Calculated properties

r²SCAN+rVV10 run on dichloro(tetramethylethylenediamine)cobalt adsorbed on hydroxylated α-Al2O3(0001), with 15.3 bridging OH per nm², coverage 0.73 per nm², intact finished: q_ads (Bader, net) = 0.04 e, adsorption-induced vacuum level shift = -1.11 eV, modulus of the adsorbate's Hirshfeld-projected spin magnetic moment = 2.95 μB
r²SCAN+rVV10 run on otherwise adsorbate-free Si(001)(2×1), band of the Si-H stretch of SiH bonded to three Si (one mode per cell) at the reacting site before the step Cl* + H* → HCl(g) (at the two atoms of one dimer (Si-Cl and Si-H)), 2.4 nm² cell finished: mean bond length ⟨r⟩ of the stretching bonds = 1.490 Å, Cartesian interatomic force constant along the bond = 16.4 eV/Å²
HSE06 ΔSCF on r²SCAN geometries run on amorphous In-Ga-Zn oxide (In:Ga:Zn = 5:1:6), O atom (neighbours Zn at 1.91 Å (which has 4 O), Zn at 1.98 Å (4 O), In at 2.10 Å (4 O); 1.74 Å from the defect) at an O vacancy (charge +2; the missing O was bonded to 2 In and 2 Zn; nearest metals In at 2.2 Å, Zn at 2.2 Å, Zn at 2.2 Å, In at 2.3 Å and Zn at 3.6 Å) (remark: not checked against measurements; a learned potential made the glass; includes a lasting rearrangement of the glass; without the cell's charged background, about 0.2 eV higher per unit of positive charge) finished: O 1s chemical shift in binding energy, referenced to the average of all O sites in the defect-free film = 0.10 eV
r²SCAN+rVV10 run on In4AsP3 in P-43m, interstitial Mo, an ordered alloy (remark: the spin is unsure; a lower state may be missing) finished: on-site magnetic moment of Mo in the +3 charge state, integrated over the PAW sphere = 2.42 μB, on-site magnetic moment of Mo in the +2 charge state, integrated over the PAW sphere = 1.62 μB, on-site magnetic moment of Mo in the +1 charge state, integrated over the PAW sphere = 0.82 μB, on-site magnetic moment of Mo in the 0 charge state, integrated over the PAW sphere = 2.60 μB
LAK on r²SCAN geometries run on InGaZnO4 in a low-density amorphous state at 5.24 g/cm³, O atom (bonded to 2 In and 1 Ga at 1.84 to 2.38 Å), defect-free, quenched sample 8 (remark: such values missed their lab check; a learned potential made the glass) finished: oxygen-17 quadrupolar coupling C_Q = 4.86 MHz
ωB97M-V//r²SCAN+rVV10 run on amorphous HfO2 film surface with an areal OH density of 6.7/nm², reaction [C4H10O3P]H* + Hf(NMe2)4 → [C4H10O3P]Hf(NMe2)3* + HNMe2 (Hf(NMe2)4 = tetrakis(dimethylamido)hafnium) at a full inhibitor layer of butylphosphonic acid (bound by BuPO3H2 + OH* → PC4H10O3* + H2O; 3.3 per nm²), 1.19 nm² cell (remark: not checked against measurements; one patch of a glass that a learned potential made; the separated products may be too high) finished: overall reaction energy, separated reactants to separated products = -1.02 eV
r²SCAN+rVV10 run on amorphous Si3N4 surface with 4.3 NH2 nm⁻² and 4.3 NH nm⁻², reaction [C5H7O2]* + Mo(cht)(CO)3 → [C5H7O2]Mo(cht)(CO)2* + CO (Mo(cht)(CO)3 = tricarbonyl(cycloheptatriene)molybdenum) at a full inhibitor layer of acetylacetone (enol) (bound by Hacac + NH2* → C5H7O2* + NH3; 3.4 per nm²), less one molecule per cell,, 1.16 nm² cell (remark: an unconfirmed saddle; one patch of a glass that a learned potential made; the slab has a lower form) finished: transition-state Bader charge of the reacting O atom = -1.23 e, transition-state Bader charge of the reacting Mo atom = 1.48 e, transition-state Bader charge of the reacting C atom = 1.08 e
scalar-relativistic Hartree-Fock run on titanium–lead neutral-atom pair in isolation, lowest electronic state found, relative to the separate atoms (remark: not checked against measurements) finished: V(r = 0.3 Å) = 10118.3 eV, V(r = 0.35 Å) = 6779.3 eV, V(r = 0.4 Å) = 4648.3 eV, V(r = 0.45 Å) = 3289.9 eV, V(r = 0.5 Å) = 2400.6 eV, V(r = 0.6 Å) = 1346.3 eV
transition-state theory on r²SCAN+rVV10 with RPBE's prefactor run on single adsorbed molybdenum atom on (0001)-oriented cobalt strained 1.5% in biaxial tension (remark: not checked against measurements; functionals disagree on its spin) finished: single-path hopping rate in the most favourable direction at 25 °C = 1.4e+08 s⁻¹, single-path hopping rate in the most favourable direction at 100 °C = 1e+09 s⁻¹, single-path hopping rate in the most favourable direction at 250 °C = 1e+10 s⁻¹, single-path hopping rate in the most favourable direction at 400 °C = 3.7e+10 s⁻¹
RPBE//rev-vdW-DF2 run on loss of one H atom from adsorbed N2H4 to the Mo(110) surface, leaving NH2NH* and H*, at a fluorine precoverage of 10.7 atoms per nm², 1.12 nm² cell (remark: the layer has a lower arrangement that the search missed; the layer rearranges into a higher form than its reference, and a lower one may exist) finished: barrier height from the adsorbed reactant to the transition state = 1.34 eV, transition-state energy relative to the separately adsorbed products = 1.89 eV, transition-state energy relative to that on the clean surface, both referenced to the gas phase = 0.20 eV
ωB97M-V//ωB97X-D3(BJ) run on gas-phase dissociation AlMe(OSiH3)⁺ → AlMe + SiH3O⁺ (rearranged) (remark: not checked against measurements) finished: energy of dissociation at 0 K = 3.81 eV
r²SCAN molecular dynamics run on fluorinated monoclinic ZrO2(001), with 7.5 bridging F per nm², recoil ejection of F from the surface, kick along the outward normal to the F atom, which has 2 F-Zr bonds to the surface and is outermost, 1.07 nm² cell at 0 K, one trajectory after a recoil of 8.43 eV (remark: the fragment may still share charge with the slab where its flight was stopped) finished: magnetisation integrated within the F's atomic spheres at t = 56.61 fs = 0.34 μB
r²SCAN with HSE06 band edges run on bixbyite In2O3 in Ia-3, interstitial Ru, in the growth that favours it most, with chemical potentials relative to the elements of 0 eV for Ru (remark: a lower state may be missing; an unsure finite-size correction; not checked against measurements) finished: formation energy in the +5 charge state with the Fermi level at the valence band maximum = -3.97 eV, formation energy in the +4 charge state with the Fermi level at the valence band maximum = -3.66 eV, formation energy in the +3 charge state with the Fermi level at the valence band maximum = -2.73 eV, formation energy with the Fermi level at midgap = 1.18 eV
PBEsol + Boltzmann transport with a constant mean free path run on cuprous phosphide in P-3m1, r2SCAN structure (remark: the same calculation in r2SCAN missed its lab check; the lattice has imaginary phonons at 295 K in one or more functionals; a component's sign depends on the scattering that is assumed) finished: ordinary Hall coefficient R_0 at 295 K in a weak field parallel to a (negative for electron-like carriers) = 0.704 ×10⁻¹⁰ m³/C, low-field ordinary Hall coefficient R_H at 295 K for B ∥ c = 3.45 ×10⁻¹⁰ m³/C, ordinary R_H at 295 K (low-field limit, directional average, negative if electron-like) = 1.62 ×10⁻¹⁰ m³/C
DLPNO-CCSD(T)/CBS//B3LYP-D4 plus ωB97M-V/SMD solvation run on the aqueous reaction H2O2 + GeH(OH)(SiH3)2 → H2O + Ge(OH)2(SiH3)2, undissociated molecules at 1 mol/L in pure water, no explicit solvent (remark: checked against only a few measurements) finished: reaction free energy at 25 °C = -382.7 kJ/mol
r²SCAN + spin-orbit coupling run on TaNiGe in Pnma, r2SCAN structure, axes b < a < c finished: ballistic conductance per unit area across the (111) plane = 0.365 ×10¹⁵ S/m²
r²SCAN run on a-In-Ga-O (In:Ga = 1:5) containing an H_i defect, charge -1, as a hydroxyl whose O is bonded to Ga at 1.88 Å, Ga at 1.95 Å, with the next O 1.58 Å from H (remark: a learned potential made the glass; this method's wavenumbers just missed their lab check) finished: O-H stretching frequency in the harmonic approximation = 2928 cm^-1, O–H distance = 1.004 Å, q_Bader(H) = 0.62 e
PBEsol on rescaled r²SCAN geometries run on titanium disilicide in Fddd, Br_i migration, at rest Br takes a site of Si and pushes that atom out (remark: not checked against measurements; the small cell strains the saddle, raising its energy) finished: migration barrier for 3D diffusion without ZPE correction = 2.23 eV, E_m for 3D diffusion (incl. r2SCAN ZPE) = 2.22 eV
HSE06-D3(BJ)//r²SCAN+rVV10 with a ωB97M-V cluster correction run on α-cristobalite SiO2 cut along the (101) plane and hydroxylated to 4.9 Q³ Si–OH groups per nm², etch step (*O)3ZrF + HF(g) → (*O)2ZrF2···*OH (HF adding across the Zr-O back bond; Zr in place of the reacting Si atom), 1.63 nm² cell (remark: not checked against measurements; a lower adsorbed state, with the proton already passed, may exist) finished: ΔE_ads prior to reaction (< 0 when bound) = -0.86 eV
GGA-PBEsol run on polar orthorhombic (Pca21) HfO2 with Al on 6.25% of the cation sites and compensating vacancies on 1.56% of the O sites, with the dopants filling adjacent cation planes in turn, normal to the polar phase's b axis, stress-free, Hf30Al2O63 cell (remark: not checked against measurements) finished: isotropic aggregate bulk modulus, (K_V + K_R)/2 = 195 GPa, Hill average of the shear modulus, μ_H = 98 GPa
RPBE + transition-state theory with a kT/h prefactor run on Si dangling bond (back-bonded to two Ge and one Si) near the HfO2/SiO2/Si0.75Ge0.25(001) interface with Si0.75Ge0.25 strained to Si, 0.6 Å into the Si0.75Ge0.25 from interface 4, the lower (001) face of Si0.75Ge0.25 against SiO2, total charge 0, reaction: Si-H + H′2 → Si-H′ + HH′ (remark: one path at one site in one model; the same calculation in HSE06 missed its lab check) finished: order of magnitude, log10(k/s⁻¹), of the forward rate with zero-point vibrational energy correction at 125 °C = -16.3, order of magnitude, log10(k/s⁻¹), of the forward rate with zero-point vibrational energy correction at 400 °C = -4.1, log10 of the ZPE-corrected reverse rate constant in s⁻¹ at 125 °C = -16.2, log10 of the ZPE-corrected reverse rate constant in s⁻¹ at 400 °C = -4.1
transition-state theory on rev-vdW-DF2//r²SCAN+rVV10 run on clean ruthenium (0001) surface, reaction Hf(OtBu)4 → Hf(OtBu)3* + OtBu* (Hf(OtBu)4 = tetrakis(tert-butoxo)hafnium) at a full inhibitor layer of 3-hexyne (bound by hexyne → C6H9* + ½ H2; 3.2 per nm²), 1.57 nm² cell, gas at 10 Pa (remark: not checked against measurements; from a constrained structure, not a true saddle; the inhibitors move aside, over an unknown barrier; with estimated vibrations) finished: log10[k(250 °C)/s⁻¹] for the adsorbed precursor state reacting = -40.9
rev-vdW-DF2 run on Rh(C2H4)(PF3)2(a) → Rh(PF3)2(a) + C2H4(a) on the rhodium (111) surface (remark: this method missed its lab check) finished: barrier height from the adsorbed reactant to the transition state = 0.52 eV
r²SCAN+rVV10//rev-vdW-DF2 run on CH3CH(CH2)CH3 adlayer on Al-terminated Al3Ti(110), 1.4 nm² cell (remark: not checked against measurements; lies above a mixture of thinner and denser layers in rev-vdW-DF2) finished: integral formation energy per adsorbate at 1.4 nm⁻², CH4(g)/H2(g) references = 2.59 eV, integral formation energy per adsorbate at 2.1 nm⁻², CH4(g)/H2(g) references = 2.58 eV